DFT results

With DFT-HSE06, we obtain for a 2D sheet of MgGeTi2O6 (remark: doubtful: it includes the strain energy of another functional's geometry) a mixing enthalpy ΔH_mix with respect to GeTiO3 and MgTiO3 in the same 2D structure of -35.83 meV/atom.